Simulation summary

crystal & space group & functional & result \\
\hline
NbMnNi₆ & #123 & r²SCAN & shortest Mn–Ni bond length 2.53 Å; closest Ni–Ni contact distance 2.53 Å; shortest Nb–Ni bond length 2.55 Å \\
Re3Te4Br & P-1 & r²SCAN+rVV10 & shortest Re–Br bond length 2.55 Å; closest Re–Re contact distance 2.64 Å; shortest Re–Te bond length 2.69 Å \\
Ca₅V₃O₁₂ & #62 & r²SCAN+U & shortest V–O bond length 1.69 Å; shortest Ca–O bond length 2.28 Å \\
BaSeS2 & C2/c & r²SCAN+rVV10 & shortest Se–S bond length 2.24 Å; shortest Ba–S bond length 3.13 Å \\
V₃Rh₂Pt₃ & #71 & r²SCAN & shortest V–Rh bond length 2.57 Å; shortest V–Pt bond length 2.67 Å; closest Pt–Pt contact distance 2.70 Å \\
Na₄LiVI₈ & #65 & r²SCAN+U+rVV10 & shortest V–I bond length 2.80 Å; shortest Li–I bond length 2.99 Å; shortest Na–I bond length 3.09 Å \\
FrTiTe₂ & #15 & r²SCAN+rVV10 & shortest Ti–Te bond length 2.67 Å; shortest Fr–Te bond length 3.98 Å \\
Ni₂Pt₇ & #162 & r²SCAN & shortest Ni–Pt bond length 2.66 Å; closest Pt–Pt contact distance 2.68 Å \\
CaLa₂Co & #166 & r²SCAN & shortest La–Co bond length 2.76 Å; closest Ca–Ca contact distance 4.01 Å \\
Mg₂AgZnGa & #11 & r²SCAN & shortest Zn–Ga bond length 2.53 Å; shortest Ag–Ga bond length 2.69 Å; shortest Mg–Zn bond length 2.73 Å \\
Pd₂RuTe₂ & #72 & r²SCAN & shortest Ru–Te bond length 2.57 Å; shortest Pd–Te bond length 2.63 Å \\
LaCeH₂I₄ & #187 & r²SCAN+rVV10 & shortest Ce–H bond length 2.42 Å; shortest La–H bond length 2.42 Å; shortest Ce–I bond length 3.24 Å; shortest La–I bond length 3.26 Å \\